PBE0-D3(BJ)/SMD//B3LYP-D4 gives Al-N cleavage by aqueous acetic acid in an Al(OH)2(H2O)-NHAl(OH)2(H2O) cluster representing AlN (1 M etchant, 3 more waters treated explicitly, bond from the metal to the incoming group forms first) (remark: this method missed its lab check; includes the metal's uptake of water; the metal may hold too few waters; forms with a further bridge, which can be much lower, were left out) a ΔG of the reactant complex vs. separated reactants (25 °C) of -12.2 kJ mol⁻¹, a first transition-state free energy referenced to the reactants at infinite separation (aluminum–oxygen bond formation, 25 °C) of 9.3 kJ mol⁻¹, a G(intermediate) − G(separated reactants) at 25 °C (bond intact, new non-aqua ligand on the metal) of -19.6 kJ mol⁻¹, a free-energy change from the separated reactants to the second transition state (Al–N bond scission accompanied by hydrogen transfer) at 25 °C of 28.5 kJ mol⁻¹ and a G(product complex) − G(separated reactants) at 25 °C of -48.9 kJ mol⁻¹.
ωB97M-V/SMD//B3LYP-D4 gives the aqueous cleavage of the Si-H bond of Si(OSiH3)(SiH3)(OH)-H (a cluster model of silicon with oxygen) by HF (explicit solvation by 3 further H2O, 1 mol dm⁻³ etchant, by an associative mechanism) (remark: this method missed its lab check) a ΔG of the reactant complex vs. separated reactants (25 °C) of 21.5 kJ mol⁻¹, a free energy of activation from the separated reactants to the first transition state at 25 °C (Si–F bond formation with 3 hydrogen transfers) of 55.8 kJ mol⁻¹, a G_rel of the intermediate (adduct, 25 °C, separated reactants as reference) of 15.7 kJ mol⁻¹, a TS2 free energy referenced to the infinitely separated reactants (Si–H bond rupture and 3-fold H transfer, 25 °C) of 69.5 kJ mol⁻¹ and a G(product complex) − G(separated reactants) at 25 °C of -87.5 kJ mol⁻¹.
ωB97M-V/SMD//B3LYP-D4 predicts that the aqueous Sn(OH)2F-OSn(OH)3 + F⁻ reaction (Sn–O cleavage, SnO2 cluster model) (1 M etchant, 3 more waters treated explicitly, bond from the metal to the incoming group forms first) (remark: this method missed its lab check; includes the metal's uptake of water; the metal may hold too few waters; forms with a further bridge, which can be much lower, were left out) has a ΔG of the reactant complex vs. separated reactants (25 °C) of -94.0 kJ mol⁻¹, a first transition-state free energy referenced to the reactants at infinite separation (tin–fluorine bond formation, 25 °C) of -81.4 kJ mol⁻¹, a G(intermediate) − G(separated reactants) at 25 °C (bond intact, new non-aqua ligand on the metal) of -143.9 kJ mol⁻¹, a Gibbs energy of the Sn–O cleavage transition state (TS2) at 25 °C measured from the reactants at infinite separation of -92.0 kJ mol⁻¹ and a G(product complex) − G(separated reactants) at 25 °C of -102.6 kJ mol⁻¹.
PBE0-D3(BJ)/SMD//B3LYP-D4 gives the aqueous cleavage of the Zr-O bond of Zr(OH)3-OSi(OH)3 (a cluster model of a silicate of Zr) by acid hydrolysis with H3O⁺ (hydrolysis reaction, 3 additional explicit waters, etchant concentration 1 mol/L) (remark: this method missed its lab check; includes the metal's uptake of water; the metal may hold too few waters; forms with a further bridge, which can be much lower, were left out) a ΔG of the reactant complex vs. separated reactants (25 °C) of -45.7 kJ mol⁻¹, a ΔG(separated reactants → TS) at 25 °C for Zr–O rupture of 7.9 kJ mol⁻¹ and a G(product complex) − G(separated reactants) at 25 °C of -22.0 kJ mol⁻¹.
LC-ωPBE-D3(BJ)/SMD//B3LYP-D4 gives the O–O-preserving pathway for Hf–N cleavage by H2O2(aq) in a Hf(OH)3-NH2 cluster representing the oxidized surface of hafnium nitride (1 M etchant, 3 more waters treated explicitly, bond from the metal to the incoming group forms first) (remark: this method missed its lab check; includes the metal's uptake of water; the metal may hold too few waters) a ΔG of the reactant complex vs. separated reactants (25 °C) of -132.3 kJ mol⁻¹, a first transition-state free energy referenced to the reactants at infinite separation (hafnium–oxygen bond formation, 25 °C) of -94.9 kJ mol⁻¹, a Gibbs free energy of the first intermediate (bond intact, new non-water ligand on the metal) relative to the separated reactants at 25 °C of -115.9 kJ mol⁻¹, a free energy of the second transition state (2 hydrogen transfers) with respect to the isolated reactants at 25 °C of -95.4 kJ mol⁻¹, a second-intermediate free energy referenced to the free reactants (bond not yet broken, entering group other than water bonded to the metal, 25 °C) of -130.3 kJ mol⁻¹ and a free energy of TS3 with respect to the isolated reactants at 25 °C for Hf–O bond formation with 2 hydrogen transfers of -116.8 kJ mol⁻¹.
LC-ωPBE-D3(BJ)/SMD//B3LYP-D4 gives the oxidation of the Si–Ge bond in the SiGe cluster model SiH2(OH)-Ge(SiH3)3 by H2O2 in aqueous solution (1 M etchant, +3 explicit H2O, multi-step oxidation) (remark: this method missed its lab check) a ΔG of the reactant complex vs. separated reactants (25 °C) of 23.7 kJ mol⁻¹, a relative Gibbs energy of intermediate 1 (adduct, 25 °C, separated reactants = 0) of 80.1 kJ mol⁻¹, a ΔG(separated reactants → adduct Int2) at 25 °C of 39.1 kJ mol⁻¹, a Gibbs energy of the third transition state relative to the separated reactants (Ge-O forms, Si-Ge breaks, O-O breaks and 2 H transfers, 25 °C) of 117.1 kJ/mol and a G(product complex) − G(separated reactants) at 25 °C of -407.1 kJ mol⁻¹.
r²SCAN-D4/SMD//B3LYP-D4 predicts that Ga–O bond scission in aqueous Ga(OH)2(H2O)-OGa(OH)2(H2O), a molecular model of Ga2O3, by H2O with the aid of NH3 (hydrolysis reaction, 3 additional explicit waters, etchant concentration 1 mol/L) (remark: this method missed its lab check; includes the metal's uptake of water; the metal may hold too few waters; forms with a further bridge, which can be much lower, were left out) has a ΔG of the reactant complex vs. separated reactants (25 °C) of -35.6 kJ mol⁻¹, a ΔG(separated reactants → TS) at 25 °C for Ga–O rupture of -9.2 kJ mol⁻¹ and a G(product complex) − G(separated reactants) at 25 °C of -28.6 kJ mol⁻¹.
ωB97M-V/SMD//B3LYP-D4 predicts that the reaction of F⁻ with the SiGe oxide cluster model Si(OH)3-OGe(OH)3 that breaks the Si–O bond in aqueous solution (explicit solvation by 3 further H2O, 1 mol dm⁻³ etchant, by an associative mechanism) (remark: this method missed its lab check) has a ΔG of the reactant complex vs. separated reactants (25 °C) of 2.9 kJ mol⁻¹, a first transition-state free energy referenced to the reactants at infinite separation (silicon–fluorine bond formation, 25 °C) of 32.0 kJ mol⁻¹, a G_rel of the intermediate (adduct, 25 °C, separated reactants as reference) of 9.9 kJ mol⁻¹, a Gibbs energy of the Si–O cleavage transition state (TS2) at 25 °C measured from the reactants at infinite separation of 50.6 kJ mol⁻¹ and a G(product complex) − G(separated reactants) at 25 °C of 22.6 kJ mol⁻¹.